TiRuTe (#216), (110) surface, 10.7-Å-thick slab by DFT (PBEsol) → surface energy per unit area 1.52 J m-2
ThCu2Si2 (#139), neutral Cu antisite on the Si site, simulation box of 25 atoms by AM05 → electronic DOS in a window of about ±0.4 eV centered on the Fermi energy 0.300 states/eV per atom
L12 TiZn3 (#221), (111) surface, 13.4-Å-thick slab by DFT (PBEsol) → electronic DOS in a window of about ±0.2 eV centered on the Fermi energy 0.772 states/eV per atom
Ti (#225), (001) surface, 12.3-Å-thick slab by DFT (PBEsol) → surface energy per unit area 1.80 J m-2; vs expt.: Ti (phase not stated): mean surface energy = 1.69 J/m² (solid-vapor, at the melting point)
BiSbSTe2 (#160), 2D sheet, thickness 1 layer by optB88-vdW (remark: doubtful) → CBM depth below vacuum 4.13 eV
BePdF6 (R-3), (11-20) surface, 4.8 Å film by DFT (PBE) → ionisation energy 9.38 eV
Ti3Mo4 (C2/m), (110) surface, 4.2 Å film by optB88-vdW → work function φ 4.52 eV
rutile IrO2, neutral missing Ir atom, O-rich limit, 24-atom supercell by MACE-MPA-0 (machine-learned potential) → formation enthalpy -0.01 eV
Ga4C3 (#166), neutral missing C atom (6-fold site), Ga-rich limit, 28-atom supercell by PET-MAD-S 1.6 (machine-learned potential) → formation enthalpy 1.09 eV
ordered Sn0.125Si0.875 (#35) by DFT (PBE) → cell parameter a 3.952 Å, unit cell dimension b 9.582 Å, c lattice constant 9.861 Å, ρ 2.804 g/cm³, average nearest-neighbor distance ⟨d_NN⟩ 2.401 Å, Sn–neighbour distance averaged over the 4 closest atoms 2.596 Å
CdPTe3 (R-3), sheet, 1 layer by rev-vdW-DF2 → ionisation energy 5.25 eV
Li2TaNbO6 (R3) by GW (G0W0 from PBE) → theoretical electronic band gap 5.97 eV